[HSE06] AuAgGa₂ in Cmcm: electronic DOS in a window of about ±0.2 eV centered on the Fermi energy = 0.257 states/eV per atom
[PBEsol] PbSnZn₂Se₄ in R3m: electronic DOS in a window of about ±0.2 eV centered on the Fermi energy = 0.103 states/eV per atom
[PBEsol] RuPtCoAl3 in P4mm, -1.5% biaxial strain in the (001) plane: electronic DOS in a window of about ±0.2 eV centered on the Fermi energy = 0.361 states/eV per atom, degree of spin polarisation around EF = 5.50 %, largest local spin magnetic moment μ_spin = 0.259 μB, strain energy = 6.619 meV per atom, average in-plane normal stress (+ tensile, − compressive) = -5.391 GPa
[PBEsol] Ta2Mn3Al in P4/mmm, -3.6% biaxial strain in the (110) plane, other dimensions held: net magnetic moment μ = 0.25 Bohr magnetons per atom
[HSE06] Ca₃MgGe₆ in Pm: electronic DOS in a window of about ±0.2 eV centered on the Fermi energy = 0.098 states/eV per atom
[PBEsol] Cd₃SbCl₃ in Pm: atomic volume = 33.6 Å³/atom
[r²SCAN] Ca₂ZnGe in Fm3̄m: computed energy gap = 0.00 eV
[SevenNet-l3i5 (machine-learned potential)] Hf₄Ta₄MnRu₇ in P4̄3m: atomic volume = 16.4 Å³/atom
[r²SCAN] Y₂CoIr₂Ni in C2/m: ΔHf = -0.58 eV/atom
[HSE06] ordered ZrFe₄Si₀.₅Ge₁.₅ in Amm2, AFM, alternating (100) planes: atomic volume = 14.7 Å³/atom
[r2SCAN+D3(BJ)] C₇H₁₀NO₅P in P1̄ (remark: doubtful): hole effective mass (harmonic mean over directions) = 2.716 m_0
[r2SCAN+D3(BJ)] Mo₄ReS₆Te₄ in R3m: electronic DOS in a window of about ±0.4 eV centered on the Fermi energy = 0.271 states/eV per atom